First-principles data

the aqueous cleavage of the Si-O bond of Si(CH3)(OH)2-OSi(OH)3 (a cluster model of a low-k organosilicate) by HF with H3PO4, 3 further explicit waters, etchant at 1 mol/L, its parts already together, associative path
functional: PBE0-D3(BJ)/SMD//B3LYP-D4
remark: this method missed its lab check; in ωB97M-V/SMD it lies below a neighboring minimum, so is no barrier from that side
Gibbs energy of the Si–O cleavage/H-transfer transition state TS2 at 25 °C relative to the reactants at infinite separation: 48.2 kJ/mol

a-InGaZnO (In:Ga:Zn = 1:3:2), O atom (bonded to 1 Ga and 2 Zn; to 1 Ga and 3 Zn without the defect; 2.63 Å from the defect) at an O vacancy holding two H (charge +2; as one H on metal and a hydroxyl; the missing O was bonded to 1 Ga and 3 Zn; nearest metals Zn at 1.8 Å, Zn at 1.9 Å, Ga at 2.2 Å, Zn at 2.9 Å and Ga at 3.3 Å)
functional: LAK on r2SCAN geometries
remark: such values missed their lab check; a learned potential made the glass
¹⁷O quadrupolar coupling constant C_Q: 4.50 MHz

Mo/Ta(100) (single adatom)
functional: transition-state theory on r2SCAN+rVV10
remark: this method missed its lab check on barriers
hopping rate per path in the easiest direction at 25 °C: 2e-10 s⁻¹
hopping rate per path in the easiest direction at 100 °C: 6e-06 s⁻¹
hopping rate per path in the easiest direction at 250 °C: 0.76 s⁻¹
hopping rate per path in the easiest direction at 400 °C: 520 s⁻¹

a-GeO2, one triplet O2 molecule, at one cell's bottleneck, in a ring of 11 Ge and 11 O atoms, centred 1.84 Å from the nearest atom of the undisturbed glass, closest contact O to O 2.43 Å, at the transition state
functional: r2SCAN+rVV10
remark: a learned potential made the glass; the search can miss sites where the gas takes an electron or reacts; the barrier is only a lower bound for its path
Bader charge q_mol of the molecule: -0.06 e
spin population on the molecule normalised to that of the free molecule: 0.98
molecular bond length: 1.231 Å
maximum atomic displacement of the glass: 0.98 Å
deformation energy of the glass: 0.69 eV

MgZnO2 (Pmc2₁) with 12.5% Sb substitution for Zn (2.6×10²¹ cm⁻³), ordered alloy, periodic neutral dopants, undoped r2SCAN lattice parameters, site sym. m, w/o SOC
functional: HSE06 on r2SCAN geometries
remark: not checked against measurements; the host is distorted throughout the cell; another form is close in energy, and other methods may prefer it
mean energy of the majority-spin Sb p level in the conduction band (above the valence band edge): 5.90 eV
bottom of the majority-spin Sb p level in the conduction band (above the valence band edge): 5.15 eV
top of the majority-spin Sb p level in the conduction band (above the valence band edge): 6.64 eV
filling of the majority-spin Sb p level in the conduction band: 0.0 %
share on Sb of the majority-spin Sb p level in the conduction band: 44 %

the reaction (CH3)2NNH2* → CH3N(CH2)NH2* + H* on Ir(111) precovered with 1.9 (Cp) per nm², 1.61 nm² cell
functional: r2SCAN+rVV10//rev-vdW-DF2
remark: the same calculation in rev-vdW-DF2 missed its lab check on clean surfaces' barriers; the layer has a lower arrangement that the search missed; the clean surface's cell may differ in width
transition-state destabilisation relative to the clean surface, both energies referenced to the gas (positive = less stable): 0.57 eV

interstitial Na near the interface of amorphous Al2O3 on amorphous InGa3Zn2O8, 1.5 Å into the amorphous InGa3Zn2O8 from interface 2, bonded to 5 O + 1 Zn at charge +1
functional: r2SCAN meta-GGA
remark: one site in one model; shallow levels aren't counted; includes a wider rearrangement of the stack; the defect moves or rebonds away from this site
stable charge q between the valence and conduction band edges of a-InGa3Zn2O8: 1 e

SiC (silicon carbide) (P6_3mc), Mo_Si at a 90° Si-core Shockley partial on the (0001) basal plane, 4H polytype, Burgers vector 1/3⟨1-100⟩, line along ⟨11-20⟩, glide plane (0001), core structure: glide set, with the single-period reconstruction, one defect per 12.3 Å of line
functional: r2SCAN meta-GGA
remark: not checked against measurements
charge transition level ε(+1/0) at the dislocation core, relative to the bulk VBM: 1.04 eV
charge transition level ε(0/-1) at the dislocation core, relative to the bulk VBM: 1.86 eV
charge transition level ε(+2/+1) in the bulk, relative to the VBM: 0.33 eV
charge transition level ε(+1/0) in the bulk, relative to the VBM: 0.88 eV